Calculations on Cs₂VBr₄F₂ in #12 with r2SCAN+U+rVV10 yield a mean Bader basin volume (Cs) of 36.9 Å³, a mean Bader basin volume (V) of 8.3 Å³, a mean Bader basin volume (Br) of 36.5 Å³ and a mean Bader basin volume (F) of 17.0 Å³.

With r2SCAN+rVV10, we obtain for C₇H₇BrO₂ in #4 a mean Bader charge (C) of 0.27 e, a mean Bader charge (H) of 0.08 e, a mean Bader charge (O) of -1.16 e and a mean Bader charge (Br) of -0.16 e.

Calculations on Na₄MoO₅ in #2 with DFT-r2SCAN yield a mean Bader charge (Na) of 0.87 e, a mean Bader charge (Mo) of 2.74 e and a mean Bader charge (O) of -1.25 e.

With r2SCAN+rVV10 shifted to the HSE06 gap, we obtain for RaAg2SnS4 in I222 a refractive index at 589 nm (along a) of 2.63, a refractive index at 589 nm (along b) of 2.63 and a refractive index at 589 nm (along c) of 2.48.

Calculations on β-TiFeH in #51 with DFT-r2SCAN yield a magnetic moment of 0.33 μB per atom.

With DFT-r2SCAN, we obtain for Zr6CS3 in P21/c a states at the Fermi level per eV per atom of its element (Zr 4d) of 0.76, a states at the Fermi level per eV per atom of its element (C 2p) of 0.082 and a states at the Fermi level per eV per atom of its element (S 3p) of 0.095.

Calculations on MnV₂Se₂S₂ in #12 with DFT-r2SCAN yield an electron density of states mass of 1.7 m_e, an effective density of conduction states at 300 K of 5.7e+19 per cm³, a distance to the next conduction band of its spin of 0.02 eV, a distance to the conduction bottom of the other spin of 0.54 eV, a hole mass of 0.95 m_e and a hole density of states mass of 1.1 m_e.

With DFT-r2SCAN, we obtain for NaCl-type gadolinium monosulfide an absorption of a small sphere in water (400 to 700 nm) of 58 μm²/μm³ and an absorption of a small sphere in water (700 to 1350 nm) of 5.8 μm²/μm³.

With DFT-r2SCAN, we obtain for MgCu₃ in #221 an absorption of a small sphere in water (400 to 700 nm) of 26 μm²/μm³ and an absorption of a small sphere in water (700 to 1350 nm) of 0.80 μm²/μm³.

With r2SCAN+U+rVV10, we obtain for K₂TiCl₄F in #123 a mean spins with what they induce (Ti) of 1 μB.

With DFT-HSE06, we obtain for FeTaSe₂ in #14 a theoretical band gap of 0.00 eV.

With DFT-r2SCAN, we obtain for Rb₃NdV₂O₈ in #164 a nearest neighbours (V–O) of 1.65 Å, a nearest neighbours (Nd–O) of 2.36 Å and a nearest neighbours (Rb–O) of 2.71 Å.

With DFT-r2SCAN, we obtain for Li4PdCd in Cmcm a permittivity at 633 nm (ε1) of -12 and a permittivity at 633 nm (ε2) of 5.3.

Calculations on C₄₀H₂₄N₂Ni₂O₁₀ in #2 with r2SCAN+rVV10 yield a bulk modulus of 15 GPa.

With r2SCAN+U, we obtain for FrNiO2 in C2/m a nearest neighbours (Ni–O) of 1.78 Å and a nearest neighbours (Fr–O) of 3.02 Å.

Calculations on beta-nickel pyrophosphate with r2SCAN+U yield a distance to the next valence band of its spin of 0.00 eV.

Calculations on La₄Ni₃Ga in #25 with DFT-r2SCAN yield an elastic constant (C44) of 16.2 GPa, an elastic constant (C55) of 6.5 GPa and an elastic constant (C66) of 21.2 GPa.

Calculations on K₂Cr₂HAsO₁₀ in #154 with DFT-r2SCAN yield a mean Bader basin volume (K) of 19.3 Å³, a mean Bader basin volume (Cr) of 7.5 Å³, a mean Bader basin volume (H) of 1.1 Å³, a mean Bader basin volume (As) of 7.9 Å³ and a mean Bader basin volume (O) of 18.0 Å³.

With r2SCAN+rVV10 shifted to the HSE06 gap, we obtain for RbAgBrF in P-6m2 a refractive index at 589 nm (across c) of 1.90 and a refractive index at 589 nm (along c) of 1.75.

With DFT-r2SCAN, we obtain for W3MoB4 in Imm2 a volume of 10.3 Å³ per atom.

Calculations on RbGdCl₄ in #13 with r2SCAN+rVV10 yield a mean Bader basin volume (Rb) of 27.2 Å³, a mean Bader basin volume (Gd) of 16.9 Å³ and a mean Bader basin volume (Cl) of 34.8 Å³.

Calculations on RaFe₂OS₂ in #59 with DFT-r2SCAN yield an electron mass (along c) of 5.3 m_e, an electron mass (along b) of 5.3 m_e and an electron mass (along a) of 7.8 m_e.

With DFT-r2SCAN, we obtain for Ag3ZnCr8Se16 in R3m (remark: metallic, and in good metals electrons carry most of the heat) a bulk over shear modulus of 3.70, a longitudinal sound speed of 4.18 km/s, a transverse sound speed of 1.86 km/s, a mean sound speed of 2.10 km/s, a Debye temperature of 225 K and a minimum lattice thermal conductivity of 0.57 W/(m K).

With DFT-r2SCAN, we obtain for MgSc₂Zr₃N₆ in #12 a shear modulus of 165 GPa, a Young's modulus of 396 GPa, a Poisson ratio of 0.20, a density of 5.62 g/cm³, a hydrostatic bulk modulus of 223 GPa and a universal anisotropy index of 0.01.

Calculations on Ce2EuSi2S8 in Cc with DFT-r2SCAN yield a mean Bader charge (Ce) of 1.95 e, a mean Bader charge (Eu) of 1.59 e, a mean Bader charge (Si) of 2.71 e and a mean Bader charge (S) of -1.36 e.

Calculations on Ca₉In₄H in #87 with DFT-r2SCAN yield a plasma frequency of 1.81 eV, a rms Fermi velocity of 2.30 ×10⁵ m/s, a resistivity times mean free path of 37.7 ×10⁻¹⁶ Ω m², a lowest plasma frequency of 1.56 eV, a highest plasma frequency of 1.92 eV and a resistivity times mean free path along best axis of 34.5 ×10⁻¹⁶ Ω m².

Calculations on Ca₆AuN₃ in #11 with DFT-r2SCAN yield a plasma frequency of 1.67 eV, a rms Fermi velocity of 2.62 ×10⁵ m/s, a resistivity times mean free path of 50.9 ×10⁻¹⁶ Ω m², a lowest plasma frequency of 0.32 eV, a highest plasma frequency of 2.75 eV and a resistivity times mean free path along best axis of 19.4 ×10⁻¹⁶ Ω m².

With DFT-r2SCAN, we obtain for CaYIn6 in P4/mmm a resistivity times mean free path along worst axis of 12.8 ×10⁻¹⁶ Ω m².

With DFT-r2SCAN, we obtain for ScFe4Ru in F-43m a shear modulus of 88.5 GPa, a Young's modulus of 227 GPa, a Poisson ratio of 0.28, a density of 7.50 g/cm³, a hydrostatic bulk modulus of 174 GPa and a universal anisotropy index of 0.01.

With DFT-r2SCAN, we obtain for AcBiSnO₆ in #163 a nearest neighbours (Sn–O) of 2.07 Å, a nearest neighbours (Bi–O) of 2.11 Å and a nearest neighbours (Ac–O) of 2.55 Å.

With DFT-r2SCAN, we obtain for YIr₃Cu₂ in #191 an electrons per atom (filled shells, Y 4d) of 2.0, a band centre from the Fermi level (filled shells, Y 4d) of -3.06 eV, an electrons per atom (filled shells, Ir 5d) of 8.1, a band centre from the Fermi level (filled shells, Ir 5d) of -3.11 eV, an electrons per atom (filled shells, Cu 3d) of 9.6 and a band centre from the Fermi level (filled shells, Cu 3d) of -3.47 eV.

Calculations on BaMgAu₂Sn in #119 with DFT-r2SCAN yield an electrons per atom (filled shells, Ba 5p) of 6.0, a band centre from the Fermi level (filled shells, Ba 5p) of -13.74 eV, an electrons per atom (filled shells, Au 5d) of 9.8, a band centre from the Fermi level (filled shells, Au 5d) of -4.76 eV, an electrons per atom (filled shells, Sn 5s) of 1.7 and a band centre from the Fermi level (filled shells, Sn 5s) of -7.30 eV.